First-principles data

Calculations on a (11-26) slab of Sr2Au6Zn3 in R-3c with r²SCAN (remark: on (11−26), with the saddle 0.24 eV below the gas) yield a H2O dissociation barrier starting from the gas-phase molecule at the r2SCAN level of 0.00 eV.

Calculations on the (110) surface of Li2PdSb in F-43m with r²SCAN (remark: on (110), with the saddle 0.53 eV below the gas) yield a H2O dissociation barrier starting from the gas-phase molecule at the r2SCAN level of 0.00 eV.

With r²SCAN, we obtain for a (110) slab of Fe13Co3 in P4/mmm (remark: on the Fe side of (110), with the saddle 0.04 eV below the gas) a H2O dissociation barrier starting from the gas-phase molecule at the r2SCAN level of 0.00 eV.

Calculations on a (110) slab of AlSb (aluminum antimonide) in F-43m with r²SCAN (remark: on (110), with the saddle 0.35 eV below the gas) yield a H2O dissociation barrier starting from the gas-phase molecule at the r2SCAN level of 0.00 eV.

With r²SCAN, we obtain for a (111) slab of ThRu2B2 in Fddd (remark: on (111), with the saddle 0.86 eV below the gas) a H2O dissociation barrier starting from the gas-phase molecule at the r2SCAN level of 0.00 eV.

Calculations on the (010) surface of Nb5Co in Cmmm with r²SCAN (remark: on the NbCo side of (010), with the saddle 0.74 eV below the gas) yield a H2O dissociation barrier starting from the gas-phase molecule at the r2SCAN level of 0.00 eV.

With r²SCAN, we obtain for a (11-20) slab of Ta4W2Mo3 in P-3m1 (remark: on (11−20), with the saddle 0.44 eV below the gas) a H2O dissociation barrier starting from the gas-phase molecule at the r2SCAN level of 0.00 eV.